When an In atom (bonded to 5 O; 3.97 Å from the defect) at interstitial H (charge -1; as H on metal; nearest metals Zn at 1.6 Å, In at 2.1 Å, Ga at 2.3 Å, Ga at 2.9 Å and Ga at 3.0 Å) in non-crystalline InGaZnO4 formed by cooling at 270 kelvin per picosecond is calculated with r²SCAN (remark: such values missed their lab check, which had only other elements; a learned potential made the glass; usually not the lowest form at this charge), the ¹¹⁵In quadrupole coupling C_Q (eQV_zz/h) is 344 MHz and the electric field gradient asymmetry parameter is 0.84.